{"compound": "Zr diffusion along the coincidence interface of Mo(001) with TiN(001)", "system": "domain-matched at 8:9 surface unit cells, 45° twist, TiN carrying strains of -0.7% and -0.7%", "method": "r²SCAN", "remark": "this method missed its lab check; an idealized interface", "Em(Zr_Mo–V_Mo) along [010] [eV]": 2.33, "Em(Zr_Mo–V_Mo) along [-100] [eV]": 2.33}